Simulation summary

r²SCAN predicts that the (11-20) surface of Mg7Ag2 (P-3m1) has a work function of 3.92 eV.
an optimally tuned hybrid (PBE-based) predicts that monoclinic Cu$_2$GaAlTe$_4$ (C2) has a tuned short-range Hartree–Fock exchange fraction of 31.9 % and a Wannier function spread (tuning orbital) of 3.13 Å².
r2SCAN+rVV10 predicts that baddeleyite-type HfO$_2$(11-1) surface has an E$_{vac}$ − E$_{VBM}$ of 6.85 eV.
an estimate of Ce³⁺'s light (r2SCAN+U ΔSCF and a learned potential's force constants, scaled to measurement) predicts that triclinic Lu$_4$Hf$_3$O$_{12}$ (P-1) has a predicted energy of the 5d–4f luminescence of Ce³⁺ of 2.46 eV.
HSE06 gives trigonal La$_8$Ti$_8$NbSb$_7$O$_{48}$ (P312) a net spin moment of 0.00 μ_B/atom.
HSE06 gives monoclinic RuPS (P2$_1$/c) a hole Fermi surface complexity factor (HSE06) of 2.1, a smallest principal hole effective mass (HSE06) of 0.37 mₑ, a largest principal hole effective mass (HSE06) of 4.76 mₑ, a minimum same-k energy spacing between the topmost valence band and the next near the valence band maximum in HSE06 of 0.05 eV, an assured valence-band Fermi surface complexity factor N$_v$*K* from HSE06 of 2.1 and an assured HSE06 hole DOS effective mass of 1.34 mₑ.
r²SCAN predicts that monoclinic Zr$_{15}$InSi$_{16}$ (Cm) has a calculated band gap of 0.00 eV.
r²SCAN predicts that triclinic Bi$_8$In$_4$Nb$_3$ReO$_{28}$(011) surface (P1) has a γ$_{surf}$ of 0.72 J/m^2.
the study of a defect (r2SCAN+rVV10, against HSE06's band edges) predicts that Cu on Cd's site in Ag2CdSiTeSe3 (Cm) has an E$_{form}$ (mid-gap Fermi level, growth conditions favoring the defect) of 0.15 eV.
r²SCAN gives tetragonal LaNiSi$_3$ (I4mm) a net spin moment of 0.00 μ_B/atom.
r2SCAN+U+rVV10 predicts that Li4Mn3Cl10 (C2/m) has an average surface energy γ$_{avg}$ of the Wulff particle of 0.31 J/m^2, an area fraction of the dominant facet family in the Wulff shape of 30 %, a flatness of the minimum-surface-energy crystal shape of 1.36, an elongation of the equilibrium crystal habit of 1.049, a sphericity of the Wulff shape of 0.88 and an E$_{form}$ (5 nm NP) of -1.781 eV atom⁻¹.
r2SCAN+rVV10 gives the (120) surface of Hf2SnSb3 (Pmn21) a work function of 4.51 eV.